Simulation summary

Compound; Space group; System; Theory; Result
LiS8; P-1; -; rVV10; DOS near E_F (about ±0.2 eV) 0.266 states/eV per atom
VRuCoSi3; R3m; +1% biaxial strain in the (0001) plane; WC; DOS near E_F (about ±0.2 eV) 0.756 states/eV per atom
VAu7; Fm-3m; -; vdW-DF-cx; "DOS near E_F (about ±0.2 eV) 0.691 states/eV per atom; near-E_F spin polarization 46.07 %; largest on-site spin moment 2.841 μ_B"
BaPdSi3; I4mm; -; r²SCAN; "DOS near E_F (about ±0.2 eV) 0.366 states/eV per atom; direction-averaged Drude plasma frequency 4.970 eV; ab-plane unscreened plasma frequency 5.503 eV; Drude plasma frequency for light polarized along c 3.679 eV; bulk resistivity × MFP, directional mean 15.61 10⁻¹⁶ Ω m²; (ρλ)_ab 13.31 10⁻¹⁶ Ω m²"
CaY2Ru; P4/mmm; -; optB88-vdW; DOS near E_F (about ±0.2 eV) 0.735 states/eV per atom
Au3Ag2In; P-6m2; -; HISS; DOS near E_F (about ±0.2 eV) 0.215 states/eV per atom
CaZnSn; C2/m; -; N12; DOS near E_F (about ±0.2 eV) 0.421 states/eV per atom
ScIn2; P6/mmm; -; HSE; "DOS near E_F (about ±0.2 eV) 0.394 states/eV per atom; Fermi-surface average of v_F 5.819 10⁵ m/s"
HfB; Cmcm; -; HSE03; "DOS near E_F (about ±0.2 eV) 0.355 states/eV per atom; Fermi-surface average of v_F 6.056 10⁵ m/s"
Ti5AgAl4; P4/mmm; -; r²SCAN+rVV10; DOS near E_F (about ±0.2 eV) 0.814 states/eV per atom
Sn2Cd2STe2Se; Pm; on the lattice of Sn2Ge2STe2Se; HSE; DOS near E_F (about ±0.2 eV) 0.070 states/eV per atom
ZnSnBi2; I-42d; +1.5% uniaxial strain along [001]; GGA-PBEsol; "DOS near E_F (about ±0.2 eV) 0.108 states/eV per atom; strain energy 0.743 meV/atom; tension-positive uniaxial stress 0.466 GPa"